Calculated properties

When the (110) surface of RhCo2Ni (P4mm) (3.6 Å film) is calculated with rMS-RPBEl, the average DOS within approximately ±0.2 eV of the Fermi level is 0.983 states/eV per atom, the spin polarization ratio near the Fermi energy is -54.45 % and the maximum site-projected spin moment is 2.031 μ_B.